WScN3 (space group R3c) by DFT-r2SCAN => electron effective mass in the ab plane 0.59 m_0, conduction-band effective mass along c 0.93 m_0
Al2InSr6 (space group Immm) by DFT-r2SCAN => NN Al–Al separation 2.58 Å, nearest-neighbour bond length d(Sr–Al) 3.37 Å, nearest-neighbour bond length d(Sr–In) 3.61 Å
Cr2AlSrO8 (space group Cm) by r2SCAN+U => magnitude of CQ(Al) 1.22 MHz, highest-frequency Al NQR line 0.365 MHz
GaAu3Ba3 (space group C2/m) by DFT-r2SCAN => Ba 5d PDOS at EF (states/eV/Ba atom) 0.77, Au 5d PDOS at EF (states/eV/Au atom) 0.051, Ga 4s PDOS at EF (states/eV/Ga atom) 0.047, Ga 4p PDOS at EF (states/eV/Ga atom) 0.75
Al5AuPtBa (space group Imm2) by DFT-r2SCAN => Drude plasma energy ħΩ_p 4.89 eV, r.m.s. Fermi speed 8.50 ×10⁵ m/s, ρ0λ product 18.4 ×10⁻¹⁶ Ω m², plasma frequency along the direction where it is lowest 4.33 eV, Drude plasma energy (maximum over directions) 5.55 eV, ρλ product along the best axis 14.1 ×10⁻¹⁶ Ω m²
NbScO4 (space group Pnc2) by DFT-r2SCAN => magnitude of CQ(Nb) 82.0 MHz, highest-frequency Nb NQR line 12.6 MHz
K3B6O10Cl (space group R3m) by DFT-HSE06 => calculated smallest direct band-gap energy Eg,dir 6.93 eV, calculated E_gap with SO coupling 6.91 eV
α-Cu2P2O7 by DFT-r2SCAN => ⟨q_Bader⟩(Cu) 1.33 e, ⟨q_Bader⟩(P) 3.89 e, ⟨q_Bader⟩(O) -1.49 e
C13H19ClGeN2 (space group P-1) by r2SCAN+rVV10 => electron DOS effective mass 18 m_0, effective density of states at the conduction band edge at room temperature 1.9e+21 cm^-3, energy difference between the first and second conduction bands 0.09 eV, hole effective mass mh* 5.3 m_0, mh* (DOS) 4.7 m_0, effective density of states at the valence band edge at room temperature 2.5e+20 cm^-3
CaBiO2I (space group Cmcm) by DFT-r2SCAN => elastic modulus c44 14.3 GPa, elastic modulus c55 28.0 GPa, elastic modulus c66 9.2 GPa
Al2ZnCu5 (space group I41/amd) by DFT-r2SCAN => free-carrier plasma energy without interband screening 8.47 eV, minimum Drude plasma frequency over polarization directions 8.40 eV, ħω of the lowest plasmon 2.05 eV, photon-energy span of the clear window above the plasmon 0.00 eV, LSPR quality factor −ε′/ε″ (λ = 633 nm) 2.0, solar absorptance of an opaque sample 24 %
Ta6GaAl (space group R-3) by DFT-r2SCAN => calculated electronic band gap 0.00 eV
PuTh2Na3N6 (space group C2/m) by r2SCAN shifted to the HSE06 gap => long-wavelength refractive index 2.67, high-frequency dielectric constant ε∞ 7.12, n(589 nm) 3.28, double refraction at long wavelengths 0.555, optical birefringence at 589 nm 0.893, absorption threshold for vertical transitions at α = 1 μm⁻¹ 1.98 eV
Rh6Y2SiB (space group Fm-3m) by DFT-r2SCAN => ⟨q_Bader⟩(Y) 1.81 e, ⟨q_Bader⟩(Rh) -0.81 e, ⟨q_Bader⟩(Si) 1.13 e, ⟨q_Bader⟩(B) 0.07 e
Ga2Pd2MgSr (space group P-3m1) by DFT-r2SCAN => shear modulus G 30.0 GPa, Young's modulus 78.7 GPa, Poisson's ratio 0.31, volumetric mass density 6.28 g/cm3, bulk modulus 66.7 GPa, universal elastic anisotropy index 1.1
C12H6F2N2O2 (space group P-1) by r2SCAN+rVV10 => nearest-neighbour bond length d(H–N) 1.02 Å, nearest-neighbour bond length d(C–H) 1.08 Å, nearest-neighbour bond length d(C–N) 1.16 Å, nearest-neighbour bond length d(C–F) 1.34 Å, NN C–C separation 1.37 Å, nearest-neighbour bond length d(C–O) 1.38 Å
NbZn13 (space group C2/m) by DFT-r2SCAN => ⟨q_Bader⟩(Nb) 0.61 e, ⟨q_Bader⟩(Zn) -0.05 e
BaPd2In2 (space group P4/nmm) by DFT-r2SCAN => mean atomic volume 24.8 A^3/atom
SrAg2Sn2 (space group C2/m) by DFT-r2SCAN => EFG Vzz (Sn) 7.44 ×10²¹ V/m², EFG asymmetry parameter η at the Sn site 0.02
Cd2Cs3Br3Cl4 (space group Immm) by r2SCAN+rVV10 => conduction-band effective mass along b 0.29 m_0, electron effective mass along a 0.35 m_0, conduction-band effective mass along c 2.6 m_0
HfO2 (space group P21212) by DFT-r2SCAN => hole effective mass along [010] 1.8 m_0, a-axis hole mass mh,a 2.3 m_0, hole effective mass along the c axis 4.9 m_0
Rh2La3Si4 (space group C2/m) by DFT-r2SCAN => elastic modulus c46 2.2 GPa
NaTl2InF6 (space group Fm-3m) by DFT-r2SCAN => energy separation between the two highest valence bands 0.00 eV
BaNaH (space group P4/nmm) by r2SCAN+rVV10 => mean atomic volume 34.1 A^3/atom